First-principles data

A Pb(Al) center in Al2AsSb (P-4m2) (1 in 16) was studied in PET-OMAD-S (machine-learned potential), where its substitutional energy equals 1.25 eV.